DFT results

- GaAs, Se_{As}–Cu_{Ga}, charge -1: DFT-r2SCAN q_Bader(As) averaged over 3 atoms 3.0 Å from the defect center -0.59 e, q_Bader(Ga) averaged over 3 atoms 3.1 Å from the defect center 0.72 e, q_Bader(Ga) averaged over 6 atoms 4.2 Å from the defect center 0.65 e, q_Bader(Ga) averaged over 3 atoms 5.0 Å from the defect center 0.66 e